Simulation summary

formula  symmetry  case  functional  result
alpha-BaHf(PO₄)₂  -  (1 0 1) surface plane  r²SCAN  surface energy 0.71 J/m2
tetragonal AgAl₃As₂Te₂  P-4m2  carriers: electrons  HSE06 with spin-orbit coupling where it matters, at 300 K  conduction-band DOS effective mass from HSE06 0.75 mₑ